r2SCAN meta-GGA predicts that interstitial Hf (Hf_i) in monoclinic hafnium dioxide (spin state with total moment 1 μB for defect charge +3 and 0 μB for defect charge +2) (remark: such energies were too low in their lab check) has a vertical emission energy for recombination of a conduction band electron with the defect in charge state +3 of 0.76 eV and an optical ionization energy (vertical) for electron detrapping from charge +2 of 2.25 eV.
PBEsol + Landauer transport gives H at the asymmetric 70° grain boundary (10 -6 -4 1)/(8 -6 -2 -9) in hcp Ru (lowest arrangement found, 1.99 solute atoms per nm²) (remark: the same calculation in r2SCAN missed its lab check on pure metals' clean boundaries) a ΔRA relative to the clean boundary of -0.007 fΩ m², a resistance-area product of 0.756 fΩ m², an average electron reflection coefficient, incident from the (10 -6 -4 1) grain of 51.3 %, an average electron reflection coefficient, incident from the (8 -6 -2 -9) grain of 57.2 % and an area-normalized Landauer conductance of 0.7182 ×10¹⁵ S/m².
transition-state theory on r²SCAN+rVV10 predicts that the reaction HfCp(NMe2)3 → C11H22HfN3* + H* (by C-H scission; HfCp(NMe2)3 = (cyclopentadienyl)tris(dimethylamido)hafnium) at a full inhibitor layer of octylphosphonic acid (bound by OctPO3H2 → PC8H18O3* + ½ H2; 5.4 per nm²) on clean (110) surface of tungsten (1.48 nm² supercell, gas pressure 10 Pa) (remark: not checked against measurements; a surface atom is drawn up, over an unknown barrier; from a constrained structure, not a true saddle; with estimated vibrations) has a log10 of the prefactor of the reaction from the adsorbed state in s⁻¹ at 250 °C of 8.2 and a log10 of the first-order rate constant for reaction of the adsorbed species, in s⁻¹, at 250 °C of -101.7.
r²SCAN ΔSCF on r²SCAN+rVV10 geometries gives a Cl atom (bonded to Ta; Cl-Ta 2.30 Å) of intact adsorbed TaCl5 on Mo(110), with half a layer of O in threefold hollows (2×1) (coverage 0.89 per nm²) (remark: its lab check passed, but had no case like this; at best metastable, as a reacted form is lower; a charge-transfer final state, so the main line may lie higher) a Cl 2p3/2 core-level binding energy (CLBE, Fermi-level reference, aligned to one measured peak) of 198.74 eV.
r²SCAN with HSE06 band edges predicts that Ba at the In position (Ba_In) in IGZO (R3m) (chemical potentials referenced to the elemental phases) (remark: not checked against measurements) has an E_form (EF at midgap) of 0.83 eV and a lowest-formation-energy charge state at midgap of -1 e.
PBEsol on HSE06 geometries gives the vacancy–Al complex (v_Ga–Al_Ga) in wurtzite gallium(III) nitride (charge 0, spin 3/2, about Cs symmetry, nucleus: Ga with 4 N at 1.91 to 1.96 Å, 3.83 Å from the atom with the most spin, mean of 2 alike) a net unpaired spin inside the atomic Voronoi polyhedron of 0.000 electrons.
r2SCAN meta-GGA predicts that Li on Mg's site next to interstitial H in MgO (Fm-3m) (in its lowest form at each charge) (remark: not checked against measurements) has a V_rel (q = 0) of 2.0 Å^3, a lower bound over defect orientations of the formation energy change per unit tensile biaxial strain in the (001) plane, defect charge 0 of -38 meV/%, a max. slope of formation energy vs. (001) biaxial tensile strain across orientational variants of the defect, charge 0 of -22 meV/%, a minimum ∂E_form/∂ε over orientations, uniaxial tension along [110] with lateral relaxation, charge state 0 of -53 meV/% and a dE_f/dε for uniaxial stress ∥ [110] (ε > 0 in tension, q = 0, max. over orientations) of 17 meV/%.
r²SCAN+rVV10 predicts that 2-atom Au cluster on the Rh(111) surface (lowest-energy isomer identified, without surface reaction) (remark: this method missed its lab check; the slab's magnetism may be an artefact) has an energy per atom to break the cluster up completely into isolated adatoms on the surface of 0.09 eV, an energy required to detach a single atom from the cluster onto the bare surface as an isolated adatom of 0.18 eV, an excess energy per atom relative to the bulk metal of 0.26 eV and an average energy per atom needed to remove all atoms of the cluster from the surface to vacuum as free atoms of 3.56 eV.
GGA-PBEsol predicts that Al on Ge's site in diamond-cubic Ge (Fd-3m) (charge -1) (remark: the host's gap nearly or wholly closes in this functional) has a direction-independent on-site spring constant k of aluminum of 10.1 eV/Å².
r²SCAN ΔSCF gives the metal atom (of those within 4 Å) whose 1s level changes most at interstitial H (charge +1) in amorphous In-Ga-Zn-O (In:Ga:Zn = 2:1:2) (remark: not checked against measurements; a learned potential made the glass; some sites include a lasting rearrangement of the glass) a 1σ of the In 3d CLS (N = 6 sites with In as that atom) of 0.18 eV.
r²SCAN + dilute-defect thermodynamics gives Lu on Al's site in Al2Lu (Fd-3m) (remark: not checked against measurements) an effective formation energy at 300 °C in the stoichiometric crystal of 1.71 eV, an apparent defect formation energy at 300 °C, 0.2 at.% excess Al of 3.42 eV and an apparent defect formation energy at 300 °C, 0.2 at.% excess Lu of 0.00 eV.
detailed balance with unit sticking on r²SCAN+rVV10//rev-vdW-DF2 gives CH3CH2CH3/NiAl(110) with mixed Al/Ni termination (remark: the same calculation in rev-vdW-DF2 missed its lab check on binding energies) a log10 of the thermal desorption rate constant k_des in s⁻¹ at 200 °C of 12.2, a log10 of the thermal desorption rate constant k_des in s⁻¹ at 300 °C of 12.6 and a log10 of the thermal desorption rate constant k_des in s⁻¹ at 400 °C of 12.8.
r²SCAN+rVV10//rev-vdW-DF2 gives the reaction Zr(N(CH3)2)2(Cp)* → Zr(N(CH3)2)2* + (Cp)* on Si-terminated ZrSi2(021) (axes c < a < b) (remark: this method puts whole depositions too far uphill) a reaction energy with each species adsorbed separately of 0.67 eV.
ωB97X-D3(BJ) gives an intermediate of the gas-phase ligand exchange Rh(Me-amd)(CO)2 + AlH3 → RhH(CO)2 + AlH2(Me-amd) (singlet, with both the old and the new bonds; Me-amd: N,N'-dimethylacetamidinate) a r_Al–N (bond formed during the reaction) of 1.90 Å and a MBO of the Al–N bond that forms in the reaction of 0.77.
LAK + defect scattering theory gives off-center O on Si's site in TiSi (Pnma) (remark: not checked against measurements; only the initial slope, as a whole at.% may add far less) an isotropic average of the dilute-limit defect resistivity per at.% of 35.4 μΩ cm per at.%.
r²SCAN+rVV10 gives Sn-doped anatase TiO2 (1 Sn replacing Ti per 8 f.u.) (fully optimized at 0 GPa, P-42m space group) (remark: not checked against measurements) a normalized projection of the VBM onto O atoms of 0.97 and a proportion of the conduction band edge derived from titanium states of 0.98.
r2SCAN meta-GGA gives a Ga atom (bonded to 4 O at 1.82 to 1.91 Å) (the higher in coupling of 2 such) in amorphous In-Ga-Zn-O (In:Ga:Zn = 2:1:1) (quenched sample no. 1, free of defects) (remark: such values missed their lab check; a learned potential made the glass) a ⁷¹Ga quadrupolar coupling constant C_Q of 20.6 MHz and an EFG asymmetry parameter η of 0.44.
CCSD(T)//ωB97X-D3(BJ) gives the gas-phase dissociation BMe(PH3) → BMe + PH3 (remark: not checked against measurements; a ground state's spin is unsure) a bond dissociation energy at 0 K of 0.01 eV.
PBEsol ΔSCF on HSE06 geometries gives an Al atom (bonded to 3 O at 1.75 to 1.77 Å and 1 F at 1.83 Å; bonded to the added F; 0.5 Å into the amorphous Al2O3 from the interface) at an O vacancy with added F (charge +1; 0.9 Å into the amorphous Al2O3 from the interface) in a stack of a-Al2O3/β-Ga2O3(-201) (remark: atoms' shifts narrowly missed their lab check; one small model of the interface; the glass has partly ordered; the frozen core made Al's shifts 12% off in test molecules) a change in the same atom's Al 2p binding energy on introducing the defect of 1.01 eV, an Al 2p binding-energy shift excluding final-state screening, vs. the same atom with no defect of 0.96 eV and a final-state (screening) contribution to the Al 2p binding energy shift relative to the same atom in the defect-free structure of 0.05 eV.
r2SCAN meta-GGA gives the As–As complex (As_Si–As_Si) in c-elemental silicon (global-minimum configuration found for each charge state) (remark: the pair may not be bound) a minimum eigenvalue of the elastic dipole tensor P(q = +2), electron chemical potential at the VBM (positive for a defect that expands the host) of 3.5 eV, a middle eigenvalue of the elastic dipole tensor, charge state +2, EF at the valence band maximum (positive for lattice expansion) of 3.5 eV and a highest elastic dipole principal value for the defect with charge +2, Fermi level at the top of the valence band (expansion positive) of 3.8 eV.
PBE0-D3(BJ) on r²SCAN+rVV10 geometries predicts that one Kr atom in non-crystalline sp² BN (most stable location in one simulation box, center-to-nearest-atom distance in undisturbed glass: 2.76 Å, shortest contact: Kr···N 3.01 Å) (remark: not checked against measurements; the glass is a bond-switching model) has an incorporation energy E_inc (free-gas reference, negative means bound) of 0.31 eV.
scalar-relativistic PBE0 predicts that the scandium–iron neutral-atom pair in isolation (zero of energy at infinitely separated atoms, lowest electronic state obtained) (remark: not checked against measurements) has an interaction energy at a separation of 0.5 Å of 1022.1 eV, an interaction energy at a separation of 0.6 Å of 529.2 eV, an interaction energy at a separation of 0.7 Å of 281.2 eV, an interaction energy at a separation of 0.8 Å of 156.2 eV, an interaction energy at a separation of 0.9 Å of 89.90 eV and an interaction energy at a separation of 1 Å of 52.34 eV.
HSE06 hybrid DFT gives oxygen vacancy with 2 incorporated hydrogen atoms near the interface of amorphous Al2O3 on amorphous In3GaZn2O8 (0.4 angstroms inside the Al2O3 (amorphous) from interface 1) (remark: one site in one model; a lower structure may be missing; the passivant doesn't stay bonded at the defect; not checked against measurements) a ΔE_pass relative to H2 molecules, EF at mid-gap of a-In3GaZn2O8 (negative = exothermic) of -2.91 eV.
r2SCAN meta-GGA predicts that a Ru interstitial defect (Ru_i) in yttrium aluminum garnet (Y3Al5O12) (remark: the spin is unsure; a lower state may be missing) has a Ru local moment for q = +5 (PAW sphere) of 1.94 μ_B, a Ru local moment for q = +4 (PAW sphere) of 1.38 μ_B, a Ru local moment for q = +3 (PAW sphere) of 0.78 μ_B and a Ru local moment for q = +1 (PAW sphere) of 0.84 μ_B.